When monoclinic ZrO2 (P21/c) alloyed with Sr and Ta at 3.12% and 6.25% of the metal sites, respectively (zero stress, one Zr29Ta2SrO64 special quasirandom structure (SQS)) is calculated with HSE, the mean static relative permittivity at constant strain is 20.0, the smallest principal component of the clamped static dielectric tensor is 16.5, the middle principal static relative permittivity at fixed strain is 20.9 and the largest principal static relative permittivity ε^S is 22.7.
We ran r2SCAN on r2SCAN+rVV10 geometries on Hf in place of Al at the 180° domain wall on (11-20) in wurtzite AlN (the armchair inversion boundary, charge +1, one defect per 107 Å² of wall) (remark: not checked against measurements; uncorrected for its images' field, which can attract the wall) and found that its binding energy of the defect to the domain wall, positive for attraction is 0.006 eV and its magnitude of the defect energy difference between the two domains is 0.000 eV.
We ran r2SCAN+rVV10 on the reaction [C6H4N3]* + Hf(NMe2)4 → NMe2* + [C6H4N3]Hf(NMe2)3 (Hf(NMe2)4 = tetrakis(dimethylamido)hafnium) at a full inhibitor layer of benzotriazole (bound by benzotriazole + NH2* → C6H4N3* + NH3; 3.4 per nm²), less one molecule per cell, on NH2/NH-terminated amorphous Si3N4 (4.3 NH2/nm², 4.3 NH/nm²) (surface cell area 1.16 nm²) (remark: not checked against measurements; from a constrained structure, not a true saddle; its edge-sharing tetrahedra may be unusually reactive; one patch of a glass that a learned potential made; the slab has a lower form; the top may be a constrained point on the way into the layer) and found that its transition-state energy relative to the separated reactants is 0.69 eV.
We ran HSE06+D3(BJ) on an S vacancy near the interface of amorphous SiO2 on monolayer MoS2 (1.5 Å into the monolayer MoS2 from interface 2, at a site bonded to 3 Mo) (remark: one site in one model) and found that its M_tot (spin) for charge state -2 is 2 μB, its shortest distance between Mo atoms on opposite sides of the vacancy, charge state -2 is 3.15 Å and its largest Hirshfeld-projected spin on any one atom, an Mo atom, charge state -2 is 0.68 μB.
We ran HSE on interstitial H near the interface of Al2O3 on Al0.25Ga0.75N(0001) (1.2 Å into the amorphous Al2O3 from interface 1, the Ga face, (0001), of Al0.25Ga0.75N against Al2O3, bonded to 1 O at charge +1, bonded to 1 Al at charge -1) (remark: one site in one model; one charge is only metastable; the H stays a proton, with its electrons on the stack's own atoms; this method missed its lab check) and found that its trap energy ET − EV for the +1/0 transition, with respect to the Al0.25Ga0.75N valence band is 3.89 eV, its E_CBM(Al0.25Ga0.75N) − ε(+1/0) is -0.18 eV, its (+1/0) charge transition level above the a-Al2O3 VBM is 4.21 eV and its depth of the (+1/0) defect level below the conduction band edge of amorphous Al2O3 is 1.23 eV.
We ran r2SCAN+rVV10 on a C atom (in C12H15HfO; bonded to H, 2 C and Hf; one of 8 alike) of the adsorbed product of the step O-Hf(MeCp)2(OMe)* + H2O → O-Hf(MeCp)2(OH)* + MeOH (earlier: Hf(MeCp)2Me(OMe) binds at O-H and loses Me as CH4) on hydroxylated α-cristobalite SiO2(101) (single silanols, 4.9 OH/nm²) (θ = 0.61 nm⁻²) (remark: the product may have lower forms) and found that its C–H bond length is 1.08 Å, its shortest C–C bond length is 1.41 Å, its maximum C–C bond length is 1.42 Å, its C–Hf bond length is 2.51 Å and its height h above the top non-H atom of the adsorbate-free slab is 3.6 Å.
We ran HSE06 on r2SCAN geometries on an O atom (bonded to 1 In, 1 Ga and 2 Zn; to 1 Ga and 3 Zn without the defect; 2.18 Å from the defect) at an O vacancy (charge +2; the missing O was bonded to 2 In, 1 Ga and 1 Zn; nearest metals In at 2.3 Å, In at 2.3 Å, Zn at 2.5 Å, Ga at 2.9 Å and Ga at 3.2 Å) in am-InGaZnO4 (remark: such values missed their lab check; a learned potential made the glass) and found that its ¹⁷O C_Q is 2.87 MHz.
We ran a collision-limit estimate on r2SCAN-D4//PBE0-D3(BJ) on the gas-phase reaction Bi(nPr)Cl2 → BiCl2 + nPr (remark: not checked against measurements) and found that its maximum possible log10 k∞ at 200 °C, k∞ in s⁻¹ is -0.5, its maximum possible log10 k∞ at 300 °C, k∞ in s⁻¹ is 3.0 and its maximum possible log10 k∞ at 400 °C, k∞ in s⁻¹ is 5.5.